Within HSE06, Bi2Te2O7 (C2/m, No. 12) is found to have a mean distance from Bi to its 6 nearest neighbours of 2.378 Å.